clean (10-10) surface of GaN, surface Ga atom (bonded to 3 N, and to O of the adsorbate; 0.1 Å below the adsorbate-free surface's top heavy atom) beside adsorbed atomic O, at a coverage of 1.01/nm²
functional: PBEsol ΔSCF on r2SCAN+rVV10 geometries
remark: its lab check passed, but had no case like this
core-level Ga 2p3/2 binding-energy shift (relative to the substrate's own line): 0.41 eV

adsorbate-free β-Ga2O3(010), surface Ga atom (bonded to H and 3 O; 0.1 Å above the adsorbate-free surface's top heavy atom) beside the adsorbed product of the step H2 → H* + H* (H2 dissociates at a bond to H), at a coverage of 0.73/nm²
functional: r2SCAN ΔSCF on r2SCAN+rVV10 geometries
remark: its lab check passed, but had no case like this; the surface is metastable, as it has a lower form; the product may have lower forms
core-level Ga 2p3/2 binding-energy shift (relative to the substrate's own line): 0.09 eV
initial-state part of the Ga 2p3/2 shift (relative to the substrate's own line): 0.07 eV
final-state (screening) part of the Ga 2p3/2 shift (relative to the substrate's own line): 0.02 eV

clean (110) surface of In0.5Ga0.5As, surface Ga atom (bonded to 3 As, and to P of the adsorbate; 0.6 Å below the adsorbate-free surface's top heavy atom) beside intact adsorbed PH3, at a coverage of 0.69/nm²
functional: PBEsol ΔSCF on r2SCAN+rVV10 geometries
remark: its lab check passed, but had no case like this; the alloy is an ordered stand-in
core-level Ga 2p3/2 binding-energy shift (relative to the substrate's own line): 0.08 eV

amorphous InGaZnO4 with 6.9 OH per nm², surface Ga atom (bonded to 4 O, and to O of the adsorbate; 2.2 Å below the adsorbate-free surface's top heavy atom) beside the adsorbed product of the step O-HfCl3* + H2O → O-HfCl2(OH)* + HCl (earlier: HfCl4 binds at O-H and loses Cl as HCl), coverage 0.86 per nm²
functional: r2SCAN ΔSCF on r2SCAN+rVV10 geometries
remark: its lab check passed, but had no case like this; one small patch, and a learned potential made the glass; the surface is metastable, as it has a lower form; the product may have lower forms
core-level Ga 2p3/2 binding-energy shift (relative to the substrate's own line): 0.22 eV
initial-state part of the Ga 2p3/2 shift (relative to the substrate's own line): -0.06 eV
final-state (screening) part of the Ga 2p3/2 shift (relative to the substrate's own line): 0.28 eV